DFT results

Within r2SCAN, CsBa₂Nb₃O₁₀ (P4/mmm) is found to have an ab-plane effective electron mass of 0.31 m₀.